DFT results

Crystal & Space group & System & Method & Remark & Result \\
\hline
Sr2NiCuSb2 & P-6m2 & +1.2% biaxial strain in the (0001) plane & PBEsol & - & density of electronic states g(E) within roughly 0.2 eV on either side of the Fermi level 0.640 states/eV per atom; elastic strain energy 3.569 meV/atom; average in-plane stress (tensile positive) 1.808 GPa \\
TaTi$_2$Ru & No. 123 & - & r2SCAN & - & density of electronic states g(E) within roughly 0.2 eV on either side of the Fermi level 0.865 states/eV per atom; average v$_F$ 3.893 10⁵ m/s; direction-averaged Drude plasma frequency 5.062 eV; unscreened plasma energy in the basal plane 5.702 eV; intraband plasma frequency ω$_p$ (E ∥ c) 3.441 eV; direction-averaged ρλ 8.759 10⁻¹⁶ Ω m² \\
Fe2CoPtNi2 & P4mm & -2.4% biaxial strain in the (110) plane & HSE06 & doubtful: it relaxed to a cell whose proportions differ from the given one's by over 8% & density of electronic states g(E) within roughly 0.2 eV on either side of the Fermi level 0.307 states/eV per atom; spin polarization near the Fermi level -30.40 %; maximum site-projected spin moment 3.441 μ_B; average in-plane stress (tensile positive) -2.604 GPa \\
SrPtZn$_2$ & No. 160 & - & PBEsol & - & density of electronic states g(E) within roughly 0.2 eV on either side of the Fermi level 0.481 states/eV per atom; average v$_F$ 6.092 10⁵ m/s; Voigt–Reuss–Hill shear modulus 24.58 GPa; polycrystalline Young's modulus (Hill) 65.22 GPa; stiffness matrix element C11 140.9 GPa; stiffness matrix element C12 77.69 GPa \\
ordered Ti$_{0.5}$Hf$_{0.5}$C & No. 166 & - & PBEsol & - & density of electronic states g(E) within roughly 0.2 eV on either side of the Fermi level 0.150 states/eV per atom; average v$_F$ 5.700 10⁵ m/s; direction-averaged Drude plasma frequency 3.560 eV; unscreened plasma energy in the basal plane 3.486 eV; intraband plasma frequency ω$_p$ (E ∥ c) 3.704 eV; direction-averaged ρλ 25.21 10⁻¹⁶ Ω m² \\
Ca$_2$AuMg & No. 123 & - & PBEsol & - & density of electronic states g(E) within roughly 0.2 eV on either side of the Fermi level 0.795 states/eV per atom; average v$_F$ 4.850 10⁵ m/s; Voigt–Reuss–Hill shear modulus 18.16 GPa; polycrystalline Young's modulus (Hill) 47.08 GPa; stiffness matrix element C11 62.08 GPa; stiffness matrix element C12 18.07 GPa \\
fcc Ca & Fm-3m & +1.5% uniaxial strain along [111] & LDA & - & density of electronic states g(E) within roughly 0.2 eV on either side of the Fermi level 1.189 states/eV per atom; average v$_F$ 3.043 10⁵ m/s; direction-averaged Drude plasma frequency 3.071 eV; unscreened plasma energy in the basal plane 2.920 eV; intraband plasma frequency ω$_p$ (E ∥ c) 3.352 eV; direction-averaged ρλ 13.58 10⁻¹⁶ Ω m² \\
Sr$_2$MgZnN & No. 123 & - & vdW-DF3-opt2 & - & density of electronic states g(E) within roughly 0.2 eV on either side of the Fermi level 0.673 states/eV per atom \\